Calculated properties

With GGA-PBEsol, we obtain for a (001)-oriented surface of NiGaO3 [R-3, no. 148] (8.8 Å film) a maximum local spin moment of 1.356 μ_B.

With r²SCAN, we obtain for the (110) surface of LiGaSi [F-43m] (10.3 Å film) (remark: doubtful) a work function of 4.16 eV.

Calculations on Cr4Ni [Fmmm, no. 69] with MEAM (force field) yield a volume of 11.7 Å3/atom.

Calculations on a sheet of W2S3Te [C2/m] (2 layers) with r2SCAN+D3(BJ) yield a hole effective mass (harmonic mean over directions) of 0.735 m0.

With GGA-PBEsol, we obtain for HfPdNi [I4mm, no. 107] a density of electronic states g(E) within roughly 0.2 eV on either side of the Fermi level of 0.697 states/eV per atom and a mean magnitude of the group velocity on the Fermi surface of 3.601 10⁵ m/s.

Calculations on Pd3Pt2Ag3 [Amm2, no. 38] with r²SCAN yield a calculated energy gap of 0.00 eV.

Calculations on Na substituting for Si in Heusler MnCo2Si [Fm-3m] (1 in 8) with r2SCAN+rVV10 yield a substitution energy E_sub of 5.39 eV.

With MACE-MPA-0 (machine-learned potential), we obtain for BaIn2Ga2 [I4/mmm, no. 139] an E_form of -0.41 eV/atom.

With HSE, we obtain for ordered HgS0.125Te0.875 [Fmm2, no. 42] a calculated HOMO-LUMO gap of 0.114 eV.

Calculations on a (110)-oriented surface of MnRh2Al [Fm-3m, no. 225] (6.3 Å film) with r²SCAN yield a magnetic moment of 1.15 Bohr magnetons per atom.

Calculations on a (11-20)-oriented surface of U2AsN2 [P-3m1, no. 164] (7.6 Å film) with LDA yield a magnetic moment of 0.44 Bohr magnetons per atom.

With r2SCAN+SOC, we obtain for Ta substituting for Nb in ZrNbRuC [P-6m2] (1 in 8) a density of electronic states g(E) within roughly 0.4 eV on either side of the Fermi level of 0.593 states/eV per atom.

Calculations on Hg2PoTe [P4/mmm, no. 123] with r²SCAN yield a bulk elastic modulus of 51 GPa.

With r2SCANh, we obtain for P at the O position in KO2Cl [Cmcm, no. 63] (6.25% P) a calculated HOMO-LUMO gap of 2.031 eV, a net spin magnetic moment per cell of 1 μ_B and a maximum local spin moment of 0.346 μ_B.

With MACE-MPA-0 (machine-learned potential), we obtain for BaNbRhAs2 [I-4m2, no. 119] a bulk elastic modulus of 80 GPa.

With SevenNet-l3i5 (machine-learned potential), we obtain for ordered Nb2.5Ta0.5Ge2 [P4/m, no. 83] a c44 of 90.84 GPa, a highest Γ-point phonon frequency of the simulation cell of 265.2 cm^-1, a VRH Poisson's ratio of 0.305, a longitudinal acoustic velocity (polycrystalline average) of 5.332 km s⁻¹, a polycrystalline transverse sound velocity of 2.823 km s⁻¹ and a Θ_D (elastic) of 365.3 K.

With BLYP, we obtain for a (100)-oriented surface of TaRh2Zn [I4/mmm, no. 139] (4.1 Å film) a density of electronic states g(E) within roughly 0.2 eV on either side of the Fermi level of 0.841 states/eV per atom.

With HSE, we obtain for a (110)-oriented surface of Cs2RbFeF6 [Fm-3m, no. 225] (9.7 Å film) a magnetic moment of 0.50 Bohr magnetons per atom.

With HSE, we obtain for a (100)-oriented surface of In4GaP4As [Imm2, no. 44] (8.2 Å film) an ionization potential of 5.50 eV.

Calculations on a (110)-oriented surface of CaIrB [C2/m, no. 12] (10.9 Å film) with r²SCAN yield a density of electronic states g(E) within roughly 0.2 eV on either side of the Fermi level of 0.290 states/eV per atom.

Calculations on a neutral O vacancy defect (site 3 of 4) in CaCuW2O8 [P-1, no. 2] (36-atom cell) with r2SCAN+D3(BJ)-ATM yield a net spin magnetic moment per cell of 1 μ_B and a maximum local spin moment of 0.606 μ_B.

With r²SCAN, we obtain for neutral F in an interstitial position in Al5NAs4 [Cm, no. 8] (30-atom cell) (remark: doubtful: a reported test of magnetic order or of stability may not show what is said of it) a maximum host-atom displacement Δr_max of 0.848 Å.

Calculations on a (100)-oriented slab of SrPdAuAs2 (about 9 Å thick (on the ordered crystal's own axes), with Cd for the outermost Au) with HSE yield a calculated energy gap of 0.00 eV.

With MS1, we obtain for Fe at the Co position in NbRhCo4 [F-43m, no. 216] (1 in 16) (remark: doubtful: the cells may be in different spin or electronic states, so their differences needn't come from the stated change) a density of electronic states g(E) within roughly 0.4 eV on either side of the Fermi level of 0.804 states/eV per atom, a near-E_F spin polarization of -40.30 %, a net spin magnetic moment per cell of 26.53 μ_B and a maximum local spin moment of 2.677 μ_B.